compound, space group, theory, remark, excess enthalpy over a mechanical mixture of Fmmm Fr2AsP2 and Fmmm Fr2BiP2 [meV per atom]
Fr4BiAsP4, #42, PET-MAD-S 1.6 (machine-learned potential), doubtful: the cell and its end members may not have kept one structure, -2.542